Computed values

crystal  system  theory  remark  IR intensity per cell with the field normal to the surface [km/mol]
(101) surface of α-cristobalite SiO2 with 4.9 Q³ silanols/nm²  band of the skeletal bend at CH bonded to two C and Ru (mixed with the antisymmetric Ru-C stretch of CH bonded to two C and Ru; the lower in wavenumber of 2 such; 2 modes per cell) at the reacting site after the step O-H* + RuCp2 → O-Ru(C5H5)* + CpH, 1.6 nm² surface cell  r²SCAN+rVV10  not checked against measurements; the product may have lower forms  1.9